Computed values

When an O atom (bonded to 1 In, 1 Ga and 1 Zn; 3.68 Å from the defect) at an O vacancy (charge 0; the missing O was bonded to 1 In, 1 Ga and 1 Zn; nearest metals In at 1.7 Å, Zn at 2.0 Å, Ga at 2.1 Å, Zn at 2.8 Å and Ga at 3.1 Å) in non-crystalline InGaZnO4 formed by cooling at 3 kelvin per picosecond is calculated with DFT (r2SCAN) (remark: not checked against measurements; a learned potential made the glass; it may ionize in a larger cell; with the core hole its sign may differ), the initial-state O 1s core-level binding energy shift relative to the O average in the defect-free film is -0.04 eV and the initial-state O 1s core-level shift (CLS) from the same atom's binding energy in the pristine structure is -0.07 eV.